Simulation summary

[OFR2] hexagonal uranous-uranic oxide, input structure in space group P6̄2m: magnetic moment = 0.18 μB per atom
[rev-vdW-DF2] ZrSnTe₁₀ [#38], pressure: 2 GPa: volume = 31.6 Å³ per atom
[PET-MAD-S 1.6 (machine-learned potential)] YCu₄Al₂ [#139]: volume = 14.8 Å³ per atom
[r²SCAN+D3(BJ)] monoclinic benzene (C₆H₆), pressure: 1 GPa (remark: doubtful): hole mass (harmonic mean over directions) = 2.160 m_e